Simulation summary

| Formula | Case | Method | Remark | Initial-state O 1s binding-energy shift (relative to its element's mean in the defect-free film) [eV] | Initial-state O 1s binding-energy shift (relative to the same atom without the defect) [eV] |
|---|---|---|---|---|---|
| a-InGaZnO₄ (low density, 5.24 g/cc) | O atom (bonded to 3 Ga; to 3 Ga and 1 Zn without the defect; 2.69 Å from the defect) at an O vacancy holding one H (charge +1; as H on metal; the missing O was bonded to 2 In and 1 Ga; nearest metals In at 2.0 Å, Ga at 2.0 Å, In at 2.1 Å, Ga at 3.0 Å and In at 3.5 Å) | r²SCAN | not checked against measurements; a learned potential made the glass; without the cell's charged background, about 0.2 eV higher per unit of positive charge; with the core hole its sign may differ | 0.93 | 0.05 |